Computed values

compound  space group  method  remark  electron effective mass m* [mₑ]
Cs3KAu2P2  Pm  vdW-DF  -  0.38
RbTlO2  R3m  SOGGA  -  0.28
NaH2I  Pmmn  DFT (PBEsol)  -  0.38
tetragonal ordered Mg₀.₅Cd₀.₅SiP₂  I-4  DFT (r2SCAN)  -  0.39
Mg4BiPN6  Cm  TASK  -  0.53
orthorhombic Cu₂CdSiTe₂S₂  Fmm2  DFT (r2SCAN)  doubtful  0.19
tetragonal Cs₂TlTaSe₄  I-42m  r2SCAN+D3(BJ)-ATM  -  1.01
RbLi2InBr6  R-3  DFT (PBEsol)  -  0.61